* NSc4SiSn (#63): r²SCAN closest Sc–N contact distance 2.15 Å, closest Sc–Sn contact distance 2.90 Å, closest Sc–Si contact distance 2.91 Å
* BiHf2Ta (#123): r²SCAN closest Hf–Ta contact distance 3.00 Å, closest Hf–Bi contact distance 3.08 Å
* In2LaSnTe4 (#10): r2SCAN+rVV10 closest La–Te contact distance 3.19 Å, closest Sn–Te contact distance 3.21 Å, closest In–Te contact distance 3.22 Å
* Ge2La3Pd (#62): r²SCAN closest Pd–Ge contact distance 2.70 Å, closest La–Pd contact distance 3.04 Å
* α-B3H8K: r²SCAN closest B–H contact distance 1.20 Å, closest K–H contact distance 2.76 Å
* Al2Cu4Zr (#11): r²SCAN shortest Cu–Cu bond length 2.43 Å, closest Cu–Al contact distance 2.45 Å, closest Zr–Cu contact distance 2.75 Å
* Ba2IrRh3Sn4 (#115): r²SCAN closest Ir–Sn contact distance 2.67 Å, closest Rh–Sn contact distance 2.67 Å, closest Ba–Sn contact distance 3.53 Å
* K3P7 (#76): r2SCAN+rVV10 shortest P–P bond length 2.13 Å, closest K–P contact distance 3.26 Å
* O3RaSn (#221): r²SCAN closest Sn–O contact distance 2.09 Å, closest Ra–O contact distance 2.96 Å
* rhombohedral Fe17Y2 (#166): r²SCAN shortest Fe–Fe bond length 2.39 Å, closest Y–Fe contact distance 3.00 Å
* C10H5Ag2N3O4 (#9): r2SCAN+rVV10 closest O–H contact distance 1.04 Å, closest C–H contact distance 1.08 Å, closest C–O contact distance 1.23 Å, closest C–N contact distance 1.34 Å, shortest C–C bond length 1.38 Å, closest Ag–N contact distance 2.10 Å
* SeSn (#42): r2SCAN+rVV10 closest Sn–Se contact distance 2.71 Å
* CuInPd2Sc4 (#166): r²SCAN closest Sc–Cu contact distance 2.72 Å, closest Sc–Pd contact distance 2.82 Å, closest Sc–In contact distance 2.96 Å
* MnTa5 (#65): r²SCAN closest Ta–Mn contact distance 2.77 Å, shortest Ta–Ta bond length 2.79 Å
* HgIr2O6Pd (#65): r²SCAN closest Ir–O contact distance 1.93 Å, closest Pd–O contact distance 2.02 Å, closest Hg–O contact distance 2.48 Å
* AgCd2Mg (#59): r²SCAN closest Mg–Ag contact distance 2.93 Å, closest Mg–Cd contact distance 2.98 Å
* Ca5Y (#8): r²SCAN shortest Ca–Ca bond length 3.78 Å, closest Ca–Y contact distance 3.82 Å
* Ba2BiSn2 (#65): r2SCAN+rVV10 shortest Sn–Sn bond length 2.87 Å, closest Sn–Bi contact distance 3.17 Å, closest Ba–Sn contact distance 3.60 Å
* Na2LiNpO4 (P2/m): r²SCAN closest Np–O contact distance 1.97 Å, closest Li–O contact distance 2.05 Å, closest Na–O contact distance 2.34 Å
* Ag10CaZn2 (#69): r²SCAN shortest Ag–Ag bond length 2.67 Å, closest Ag–Zn contact distance 2.67 Å, shortest Zn–Zn bond length 2.67 Å, closest Ca–Ag contact distance 3.31 Å
* AgLa2Ni (#11): r²SCAN shortest Ag–Ag bond length 2.88 Å, shortest Ni–Ni bond length 2.89 Å, closest La–Ni contact distance 2.94 Å
* AsTe2 (#62): r2SCAN+rVV10 closest As–Te contact distance 2.60 Å
* Sr3Pd3Zn (C2/m): r²SCAN closest Pd–Zn contact distance 2.57 Å, shortest Pd–Pd bond length 2.76 Å, closest Sr–Pd contact distance 3.14 Å
* Ca6SnTl5 (#65): r²SCAN closest Ca–Tl contact distance 3.29 Å, closest Ca–Sn contact distance 3.32 Å